DFT results

With rev-vdW-DF2, we obtain for HCOOH adsorbed on F-precovered Rh(111) with 9.9 F atoms per nm² (1.01 nm² cell) a total net Bader charge summed over the adsorbate atoms of 0.19 e, an adsorbate-induced work function change of -0.79 eV and a highest unscaled harmonic adsorbate frequency ω$_{max}$ of 3020 cm^-1.
With rev-vdW-DF2, we obtain for SiH$_{3}$SiHSiH$_{3}$ adsorbed on Co/Si-terminated CoSi(100) precovered with 0.6 iPr-dad per nm² (1.56 nm² cell, iPr-dad: 1,4-diisopropyl-1,4-diazabutadiene) a total net Bader charge summed over the adsorbate atoms of -0.06 e, an adsorbate-induced work function change of 0.15 eV and a highest unscaled harmonic adsorbate frequency ω$_{max}$ of 2142 cm^-1.
With rev-vdW-DF2, we obtain for adsorbed cyclo[C(CH)CCHCHCH] on the Al-terminated Ni$_{2}$Al$_{3}$(10$\bar{1}$1) surface a total net Bader charge summed over the adsorbate atoms of -2.65 e, a work function shift on adsorption at 1 adsorbate per 1.21 nm² of 0.31 eV and a highest unscaled harmonic adsorbate frequency ω$_{max}$ of 3117 cm^-1.
Calculations on Mo(CO)6 adsorbed on the clean GaN(10-10) surface (coverage 1.01 × 10¹⁴ cm⁻², molecular state) with r2SCAN+rVV10 yield a q$_{ads}$ (Bader, net) of -0.26 e and an adsorbate-induced shift of the vacuum level of -0.33 eV.
Calculations on Si$_{2}$H$_{6}$* on Ni/Si-terminated NiSi(111) precovered with 8.6 CO/nm² (1.16 nm² cell) with rev-vdW-DF2 (remark: the surface itself rearranges) yield a total net Bader charge summed over the adsorbate atoms of 0.04 e, an adsorbate-induced work function change of -0.12 eV and a highest unscaled harmonic adsorbate frequency ω$_{max}$ of 2183 cm^-1.
Calculations on NH2 adsorbed on bare diamond(100), with symmetric dimers (2×1) (coverage 0.99 per nm², intact) with r2SCAN+rVV10 yield a q$_{ads}$ (Bader, net) of -0.31 e, an adsorbate-induced shift of the vacuum level of -0.41 eV and an adsorbate spin magnetic moment from Hirshfeld partitioning (absolute value) of 0.04 Bohr magnetons.
With rev-vdW-DF2, we obtain for H$_{2}$ adsorbed on the Cl-precovered (7.8 nm⁻²), Al/Ir-terminated IrAl(110) surface (1.02 nm² cell) a total net Bader charge summed over the adsorbate atoms of 0.00 e, an adsorbate-induced work function change of 0.00 eV and a highest unscaled harmonic adsorbate frequency ω$_{max}$ of 4282 cm^-1.
Calculations on CH$_{3}$/C$_{6}$H$_{6}$-covered tetragonal MoSi$_{2}$(112) (Si-terminated, 1.8 C$_{6}$H$_{6}$/nm²) (1.65 nm² cell) with rev-vdW-DF2 (remark: an adsorbed state may be short-lived) yield a total net Bader charge summed over the adsorbate atoms of -0.65 e, an adsorbate-induced work function change of -0.01 eV and a highest unscaled harmonic adsorbate frequency ω$_{max}$ of 3017 cm^-1.
Calculations on CH$_{3}$C(CH$_{3}$)NCCH$_{2}$ adsorbate on Al/Cu-terminated η2-CuAl(001) slab (axes b < c < a) with rev-vdW-DF2 yield a total net Bader charge summed over the adsorbate atoms of -0.90 e, a work function shift on adsorption at 1 adsorbate per 1.23 nm² of -0.77 eV and a highest unscaled harmonic adsorbate frequency ω$_{max}$ of 3089 cm^-1.
Calculations on Ni(Me-amd)2 adsorbed on Al/Ni-terminated NiAl(110) precovered with 11.0 H per nm² (1.64 nm² cell, Me-amd: N,N'-dimethylacetamidinate) with rev-vdW-DF2 yield a total net Bader charge summed over the adsorbate atoms of -1.72 e, an adsorbate-induced work function change of -1.40 eV and a highest unscaled harmonic adsorbate frequency ω$_{max}$ of 3065 cm^-1.
With rev-vdW-DF2, we obtain for SiH2I2 adsorbed on Si-terminated IrSi(011) (axes b < a < c) precovered with 2.5 CH2CHCH2 per nm² (1.57 nm² cell) (remark: it may split as it lands) a total net Bader charge summed over the adsorbate atoms of 0.01 e, an adsorbate-induced work function change of 0.16 eV and a highest unscaled harmonic adsorbate frequency ω$_{max}$ of 2185 cm^-1.
Calculations on adsorbed H$_{2}$ on Ir(111) with preadsorbed NH at 7.8 per nm² (1.03 nm² cell) with rev-vdW-DF2 (remark: the layer rearranges into a lower form than its reference) yield a total net Bader charge summed over the adsorbate atoms of -0.02 e, an adsorbate-induced work function change of 0.05 eV and a highest unscaled harmonic adsorbate frequency ω$_{max}$ of 4174 cm^-1.
Calculations on MoO2(acac)2 adsorbed on Mo(321) precovered with 1.2 acac per nm² (1.67 nm² cell, acac: acetylacetonate) with rev-vdW-DF2 yield a total net Bader charge summed over the adsorbate atoms of -3.42 e, an adsorbate-induced work function change of -0.84 eV and a highest unscaled harmonic adsorbate frequency ω$_{max}$ of 3099 cm^-1.
Calculations on adsorbed MoO$_{2}$Cl$_{2}$ on Si-terminated Mo$_{3}$Si(110) carrying 11.8 pre-adsorbed O per nm² (1.35 nm² cell) with rev-vdW-DF2 (remark: the surface itself rearranges; the layer rearranges into a higher form than its reference, and a lower one may exist; it may split as it lands; the layer has a lower arrangement that the search missed) yield a total net Bader charge summed over the adsorbate atoms of -1.56 e, an adsorbate-induced work function change of 0.03 eV and a highest unscaled harmonic adsorbate frequency ω$_{max}$ of 985 cm^-1.
With r2SCAN+rVV10, we obtain for NiCp2 adsorbed on bare TiN(100) (coverage 0.86 per nm², intact) (remark: partly dissociated, with a bond stretched by over 18%; at best metastable, as a reacted form is lower in r2SCAN+rVV10) a q$_{ads}$ (Bader, net) of -0.94 e, a work function shift upon adsorption of 0.73 eV and an adsorbate spin magnetic moment from Hirshfeld partitioning (absolute value) of 0.00 Bohr magnetons.
Calculations on N$_{2}$H$_{4}$* on Ru(0001) bearing 1.9 pre-adsorbed 1,3-cyclohexadiene (chd) molecules per nm² (1.59 nm² cell, chd: 1,3-cyclohexadiene) with rev-vdW-DF2 yield a total net Bader charge summed over the adsorbate atoms of 0.13 e, an adsorbate-induced work function change of -0.21 eV and a highest unscaled harmonic adsorbate frequency ω$_{max}$ of 3340 cm^-1.